First-principles data

formula  symmetry  system  theory  remark  formation enthalpy [eV]
ordered In0.75Ga0.25Se  P3m1, No. 156  neutral missing In atom (v_In) (site 3 of 3), 32-atom host supercell, chemical potentials taken from the elemental phases  PET-OMAD-S (machine-learned potential)  doubtful: it includes the strain energy of another functional's geometry  2.15
MgBe2As2  P-3m1, No. 164  neutral missing Be atom (v_Be), 45-atom host supercell, chemical potentials taken from the elemental phases  r2SCAN+D3(BJ)-ATM  -  1.37
WPtPd  Imm2, No. 44  neutral missing Pd atom (v_Pd), -1.2% biaxial epitaxial strain on (001) (ordered-phase indexing), 27-atom simulation cell, elemental phases as reference  DFT (PBEsol)  -  2.33
A15 Nb3Al  -  neutral missing Nb atom (v_Nb), 32-atom simulation cell, Al-rich chemical potentials  SCAN  doubtful: it includes the strain energy of another functional's geometry  2.06
InGa3TeSe3  P3m1, No. 156  neutral Ga self-interstitial (Ga_i), -2.4% biaxial epitaxial strain on (0001) (ordered-phase indexing), 32-atom simulation cell, elemental phases as reference  PBE+D3(BJ)  -  1.31
NbWSSe3  P3m1, No. 156  neutral missing Se atom (v_Se) (site 1 of 3), 24-atom host supercell, chemical potentials taken from the elemental phases  rev-vdW-DF2  -  2.23
YScInN3  P3m1, No. 156  neutral missing Y atom (v_Y), 24-atom host supercell, chemical potentials taken from the elemental phases  DFT (PBE)  doubtful: it includes the strain energy of another functional's geometry  8.06
TaW2MoN4  P3m1, No. 156  neutral Mo on the W site (Mo_W) (site 1 of 2), 32-atom host supercell, chemical potentials taken from the elemental phases  revPBE  doubtful: it includes the strain energy of another functional's geometry  -0.28
Ba2ZrHfO6  P4/mmm, No. 123  neutral missing Ba atom (v_Ba), 30-atom host supercell, chemical potentials taken from the elemental phases  DFT (PBEsol)  -  8.73
MnPd2Li  Fm-3m, No. 225  neutral missing Li atom (v_Li), 32-atom host supercell, chemical potentials taken from the elemental phases  PET-OMat-S (machine-learned potential)  -  1.63
ordered Sn0.5Ge0.25Si0.25  P3m1, No. 156  neutral missing Sn atom (v_Sn) (next to 1 Ge and 3 Si), biaxially strained by -0.75% in the (0001) plane, supercell of 36 atoms, pure-element chemical potentials  PET-MAD-S 1.6 (machine-learned potential)  -  2.23
Ba2AlNbO6  P4/mmm  neutral O vacancy (next to 1 Al and 1 Nb), 30-atom cell, from the pure elements  DFT (PBE)  -  5.20